## AgI4MnO12 (No. 2)
r2SCAN+rVV10 results
nearest neighbours (I–O): 1.80 Å
nearest neighbours (Mn–O): 1.90 Å
nearest neighbours (Ag–O): 2.39 Å

## hafnium ditelluride (HfTe2) (No. 186)
r2SCAN+rVV10 results
nearest neighbours (Hf–Te): 2.88 Å

## KNi2P2 (C2/m)
DFT-r2SCAN results
nearest neighbours (Ni–P): 2.20 Å
nearest neighbours (K–P): 3.27 Å

## Al2PtV (No. 123)
DFT-r2SCAN results
nearest neighbours (Pt–Al): 2.68 Å
nearest neighbours (V–Al): 2.68 Å

## F2O4SeSr2 (No. 15)
DFT-r2SCAN results
nearest neighbours (Se–O): 1.64 Å
nearest neighbours (Sr–F): 2.46 Å

## Cl6InK2Y (No. 146)
r2SCAN+rVV10 results
nearest neighbours (Y–Cl): 2.63 Å
nearest neighbours (In–Cl): 3.03 Å
nearest neighbours (K–Cl): 3.06 Å

## PbSe5Sr4 (No. 87)
r2SCAN+rVV10 results
nearest neighbours (Sr–Se): 3.10 Å
nearest neighbours (Pb–Se): 3.11 Å

## In4Sr (No. 12)
DFT-r2SCAN results
nearest neighbours (In–In): 2.88 Å
nearest neighbours (Sr–In): 3.50 Å

## K2NaNpSe4 (P2/m)
r2SCAN+rVV10 results
nearest neighbours (Np–Se): 2.66 Å
nearest neighbours (Na–Se): 2.96 Å
nearest neighbours (K–Se): 3.18 Å

## Ca2Ir3P4Rh (No. 115)
DFT-r2SCAN results
nearest neighbours (Ir–P): 2.34 Å
nearest neighbours (Rh–P): 2.44 Å
nearest neighbours (Ca–P): 3.08 Å

## Cl12Cu5Sb (No. 12)
r2SCAN+rVV10 results
nearest neighbours (Cu–Cl): 2.30 Å
nearest neighbours (Sb–Cl): 2.61 Å

## Sc2BiS (R3m)
DFT-r2SCAN results
nearest neighbours (Sc–S): 2.58 Å
nearest neighbours (Sc–Bi): 3.01 Å

## BaBr5Rb2Tl (No. 36)
r2SCAN+rVV10 results
nearest neighbours (Tl–Br): 3.09 Å
nearest neighbours (Ba–Br): 3.13 Å
nearest neighbours (Rb–Br): 3.37 Å

## Li10Zn4O9 (P42/nmc)
DFT-r2SCAN results
nearest neighbours (Li–O): 1.88 Å
nearest neighbours (Zn–O): 1.97 Å

## Fr2Rh3S4 (No. 69)
r2SCAN+rVV10 results
nearest neighbours (Rh–S): 2.33 Å
nearest neighbours (Fr–S): 3.56 Å

## Ca2Zn3In5 (Ibam)
DFT-r2SCAN results
nearest neighbours (Zn–In): 2.58 Å
nearest neighbours (Ca–In): 3.29 Å

## RuSi2Y3 (No. 62)
DFT-r2SCAN results
nearest neighbours (Ru–Si): 2.47 Å
nearest neighbours (Y–Ru): 2.78 Å
nearest neighbours (Y–Si): 2.95 Å

## KO12PS2Sb2 (No. 2)
DFT-r2SCAN results
nearest neighbours (S–O): 1.45 Å
nearest neighbours (P–O): 1.52 Å
nearest neighbours (Sb–O): 2.02 Å
nearest neighbours (K–O): 2.81 Å

## Rh2InSi2 (I4/mmm)
DFT-r2SCAN results
nearest neighbours (Rh–Si): 2.37 Å
nearest neighbours (Rh–In): 2.94 Å

## Cl6HfInNa (No. 163)
r2SCAN+rVV10 results
nearest neighbours (Hf–Cl): 2.46 Å
nearest neighbours (Na–Cl): 2.76 Å
nearest neighbours (In–Cl): 3.11 Å

## RbTlHfSe3 (P21/m)
r2SCAN+rVV10 results
nearest neighbours (Hf–Se): 2.54 Å
nearest neighbours (Tl–Se): 3.00 Å
nearest neighbours (Rb–Se): 3.30 Å

## Co(H2SeO3)2Cl2·2H2O (P21/c)
r2SCAN+U+rVV10 results
nearest neighbours (H–O): 0.98 Å
nearest neighbours (Se–O): 1.67 Å
nearest neighbours (Co–O): 2.06 Å
nearest neighbours (H–Cl): 2.17 Å

## Pt5GeP (P4/mmm)
DFT-r2SCAN results
nearest neighbours (Pt–P): 2.43 Å
nearest neighbours (Pt–Ge): 2.76 Å

## C7H7N13O7 (No. 2)
r2SCAN+rVV10 results
nearest neighbours (H–O): 0.97 Å
nearest neighbours (H–N): 1.02 Å
nearest neighbours (O–N): 1.23 Å
nearest neighbours (C–N): 1.31 Å
nearest neighbours (C–C): 1.40 Å

## IrPd2Zr (No. 123)
DFT-r2SCAN results
nearest neighbours (Pd–Pd): 2.79 Å
nearest neighbours (Zr–Ir): 2.79 Å

## Au3Cs4Tl (No. 25)
DFT-r2SCAN results
nearest neighbours (Au–Tl): 2.84 Å
nearest neighbours (Au–Au): 2.94 Å
nearest neighbours (Cs–Au): 3.61 Å

## Ca6InMg3 (No. 11)
DFT-r2SCAN results
nearest neighbours (Ca–In): 3.18 Å
nearest neighbours (Ca–Mg): 3.32 Å
nearest neighbours (Ca–Ca): 3.57 Å

## Cr2TiV2 (No. 63)
DFT-r2SCAN results
nearest neighbours (V–Cr): 2.51 Å
nearest neighbours (Ti–Cr): 2.63 Å

## Ag2CaMg3 (No. 194)
DFT-r2SCAN results
nearest neighbours (Mg–Ag): 2.81 Å
nearest neighbours (Mg–Mg): 3.01 Å
nearest neighbours (Ca–Ag): 3.25 Å

## FeNpO6Ti (No. 102)
r2SCAN+U results
nearest neighbours (Ti–O): 1.95 Å
nearest neighbours (Np–O): 2.05 Å
nearest neighbours (Fe–O): 2.08 Å

## SrY5Bi6 (C2/m)
r2SCAN+rVV10 results
nearest neighbours (Y–Bi): 3.10 Å
nearest neighbours (Sr–Bi): 3.27 Å

## Al3CuNd (No. 107)
DFT-r2SCAN results
nearest neighbours (Cu–Al): 2.38 Å
nearest neighbours (Nd–Al): 3.14 Å